With r2SCAN+U, we obtain for manganese(II) sulfate (Pnma, #62) a net magnetic moment of 0.00 μB/atom.

With DFT-r2SCAN, we obtain for La4Ga2N (C2/m) a net magnetic moment of 0.00 μB/atom.

Calculations on Li4CrRhO6 (P1) with r2SCAN+U yield a net magnetic moment of 0.00 μB/atom.

Calculations on the cesium strontium molybdenum fluoride CsSrMoF6 (Imma, #74) with r2SCAN+U yield a net magnetic moment of 0.33 μB/atom.

With DFT-r2SCAN, we obtain for La5MnPb3 (Pbcm) a net magnetic moment of 0.23 μB/atom.

With r2SCAN+rVV10, we obtain for Cs2Bi2PaS6 (C2/m) a net magnetic moment of 0.09 μB/atom.

With DFT-r2SCAN, we obtain for the Ni-Pd-Pt-Ga compound NiPdPtGa (F-43m, #216) a net magnetic moment of 0.00 μB/atom.

With DFT-r2SCAN, we obtain for the Y-Fe-Co compound Y2Fe3Co (R-3m, #166) a net magnetic moment of 1.14 μB/atom.

Calculations on C9H18Cu2N7 (P-1, #2) with r2SCAN+rVV10 yield a net magnetic moment of 0.03 μB/atom.

Calculations on the Ni-Pd compound Ni4Pd (Immm, #71) with DFT-r2SCAN yield a net magnetic moment of 0.68 μB/atom.

Calculations on Mo9O25 (Pc) with r2SCAN+U yield a net magnetic moment of 0.00 μB/atom.

Calculations on the rubidium copper mercury fluoride Rb3Cu2HgF9 (C2, #5) with r2SCAN+U yield a net magnetic moment of 0.00 μB/atom.

Calculations on the molybdenum iron silicide Mo12FeSi3 (Pmmm, #47) with DFT-r2SCAN yield a net magnetic moment of 0.00 μB/atom.

With r2SCAN+U, we obtain for MnO2 (I4/m) a net magnetic moment of 0.00 μB/atom.

Calculations on RuOClF (Imm2, #44) with r2SCAN+rVV10 yield a net magnetic moment of 0.00 μB/atom.

With DFT-r2SCAN, we obtain for the cesium ytterbium fluoride Cs2YbF5 (C2/m, #12) a net magnetic moment of 0.12 μB/atom.

Calculations on YCrGeO5 (Pbam, #55) with r2SCAN+U yield a net magnetic moment of 0.00 μB/atom.

Calculations on Ti5AuIn2 (I4/mmm) with DFT-r2SCAN yield a net magnetic moment of 0.00 μB/atom.

With r2SCAN+U, we obtain for CoW(PO4)2 (P21/m, #11) a net magnetic moment of 0.00 μB/atom.

With DFT-r2SCAN, we obtain for the rubidium europium fluoride RbEuF3 (R-3c, #167) a net magnetic moment of 1.40 μB/atom.

Calculations on the silver lead plutonium oxide AgPb2PuO6 (R3, #146) with DFT-r2SCAN yield a net magnetic moment of 0.00 μB/atom.

Calculations on Ra2Cr2OSe2F2 (I4/mmm, #139) with DFT-r2SCAN yield a net magnetic moment of 0.00 μB/atom.

With DFT-r2SCAN, we obtain for the plutonium nickel phosphide PuNiP (P63/mmc, #194) a net magnetic moment of 1.68 μB/atom.

Calculations on Cu3Ni(OH)6Cl2 (R-3m) with r2SCAN+U yield a net magnetic moment of 0.00 μB/atom.